Computed values

r2SCAN meta-GGA gives Si substituting for Ru at the Σ7 (321)[-111] symmetric tilt grain boundary in CsCl-type RuAl (replacing ruthenium 2.2 Å from the grain-boundary plane, one solute atom for every 1.00 nm²) (remark: not checked against measurements) a solute segregation energy, referenced to a substitutional site in bulk RuAl (negative values favour segregation) of -0.71 eV.